- Na4RhH4 [I4/m]: r2SCAN meta-GGA magnetic moment 0.0 μB/atom
- Cd11In2Na [Ibam]: r2SCAN meta-GGA lowest optical vibration -28 cm⁻¹, highest vibration at Γ, without the longitudinal shift 153 cm⁻¹
- Cs2PbSi [I41cd]: r2SCAN meta-GGA density 4.76 g/cm³, energy above competing phases 82 meV/atom, cohesive energy 2.42 eV/atom
- CsSnSb [P63mc]: r2SCAN+rVV10 density 5.08 g/cm³, energy above competing phases -10 meV/atom, cohesive energy 2.80 eV/atom
- MgAs2Te2Se2 [R-3m]: r2SCAN+rVV10 density 5.53 g/cm³, cohesive energy 3.03 eV/atom
- CdHg5S6 (21-30) surface [P31m]: r2SCAN meta-GGA surface energy 0.2 J/m2
- MgBr2·6H2O [C2/m]: r2SCAN+rVV10 magnetic moment 0.0 μB/atom
- CuYZn4 (10-11) surface [P-6m2]: DFT (PBEsol) surface energy 1.5 J/m2
- HgSb2 [P-3m1]: G0W0@r2SCAN lifetime of electrons at 2 eV by G0W0 7.9 fs, inelastic mean free path of electrons at 2 eV by G0W0 10.1 nm, inelastic mean free path of electrons at 5 eV by G0W0 2.6 nm, lifetime of holes at 2 eV by G0W0 11.2 fs, inelastic mean free path of holes at 2 eV by G0W0 9.9 nm
- ThPt2Sn [P63/mmc]: r2SCAN meta-GGA density 14.22 g/cm³, energy above competing phases 32 meV/atom, cohesive energy 6.17 eV/atom, states at Fermi level 0.62 per eV per atom
- LiBe2BS4 [I-4]: r2SCAN meta-GGA reflectance at 58.4 nm by TDDFT 17.6 %, reflectance at 30.4 nm by TDDFT 0.34 %, depth of absorption at 58.4 nm by TDDFT 13.0 nm, depth of absorption at 30.4 nm by TDDFT 231.2 nm
- Be2GeP4Sn [P222_1]: r2SCAN meta-GGA magnetic moment 0.0 μB/atom
- AsCu2Ge2P3 [Pmn2_1]: r2SCAN meta-GGA volume 19 Å³/atom
- NiCuSi4 [P4/mmm]: r2SCAN meta-GGA calculated band gap 0.0 eV
- ordered GeTe0.5Se0.5 (10-14) surface [R3m]: r2SCAN meta-GGA surface energy 0.2 J/m2
- S2SbTl [P2_1/c]: r2SCAN meta-GGA formation energy -0.4 eV/atom
- SiSe2 [I-42d]: r2SCAN meta-GGA formation energy -0.5 eV/atom [observed: SiSe2 (phase not stated): formation enthalpy = -177.6 kJ/mol, or -0.6136 eV/atom (single crystal, 298.15 K, fluorine combustion calorimetry)]
- LiSr4CeCd4As7 [R3m]: r2SCAN meta-GGA magnetic moment 0.0 μB/atom
- nacaphite (CaFNa2O4P): HSE06 hybrid DFT calculated least direct gap 6.71 eV
- Os4P12Pr [Im-3]: r2SCAN meta-GGA volume 16 Å³/atom
- KLa3Lu2O12Ti2 [Pn-3]: PBE0 electronic permittivity 4.45, lowest optical vibration at Γ -49 cm⁻¹, highest vibration at Γ, with the longitudinal shift 760 cm⁻¹
- Cs3NbTe4 [Pnma]: r2SCAN+rVV10 calculated band gap 1.6 eV
- Pt2TiO6 [C2/m]: Boltzmann equation in r2SCAN+U share of the lattice thermal conductivity that is tunnelling between modes at 300 K by the Boltzmann equation in r2SCAN+U 1.03 %, ratio of the best direction's lattice thermal conductivity to the worst's at 300 K by the Boltzmann equation in r2SCAN+U 4.75, lattice thermal conductivity in its worst direction at 300 K by the Boltzmann equation in r2SCAN+U 12.30 W/(m K), mean width of the phonons, as a share of their frequency, at 300 K by the Boltzmann equation in r2SCAN+U 1.46 %, mean lattice thermal conductivity in r2SCAN+U at 300 K 31.2 W/(m K)
- LiSi3B [Pnma]: r2SCAN meta-GGA density 2.38 g/cm³, energy above competing phases 135 meV/atom, cohesive energy 4.35 eV/atom, states at Fermi level 0.01 per eV per atom